ZnO, N–N complex (N_O–N_O), charge -1, spin 1/2, about Cs symmetry, nucleus: Zn with 1 N at 1.93 Å and 3 O at 2.00 to 2.02 Å, 1.93 Å from the atom with the most spin by r2SCAN on HSE06 geometries (remark: the isotropic part lacks core polarization) -> a_iso(⁶⁷Zn) -16.6 MHz, b(⁶⁷Zn) (hyperfine convention A∥ = a + 2b) 1.60 MHz
monoclinic InGaZnO4 (P2/m), O–Si complex (O_i–Si_Ga), Ga and Zn ordered in rows, charge 0, spin 1/2, about C1 symmetry, nucleus: Zn with 5 O at 2.00 to 2.28 Å, 2.36 Å from the atom with the most spin by DFT-HSE06 (remark: this charge is never the stable one; the isotropic part lacks core polarization) -> a_iso(⁶⁷Zn) -9.52 MHz, b(⁶⁷Zn) (hyperfine convention A∥ = a + 2b) 1.56 MHz